Simulation summary

crystal  symmetry  theory  result
AuAsSe₄  P1̄  r²SCAN+rVV10  mean Bader charge (Au) 0.18 e; mean Bader charge (As) 0.64 e; mean Bader charge (Se) -0.21 e
C₁₈H₁₄FNO₂  P1̄  r²SCAN+rVV10  electron effective mass 8.70 electron masses